We ran r2SCAN on H at the Σ5 (310)[001] symmetric tilt grain boundary in fcc Al (interstitial solute, 3.96×10¹⁴ atoms/cm²) (remark: the solute changed the boundary's structure) and found that its shortest H-Al contact is 1.79 angstrom and its dilation normal to the GB plane relative to the clean GB is 0.16 angstrom.